Calculated properties

* Ge2 Ni2 Sr1 (space group I4/mmm): revTPSS electronic density of states near the Fermi level (within about 0.2 eV) 0.638 states/eV per atom
* CuAu-type In<sub>0.5</sub>Ga<sub>0.5</sub>P, -2% biaxial strain in the (001) plane: GFN1-xTB (tight binding) volume per atom 24 Å³ per atom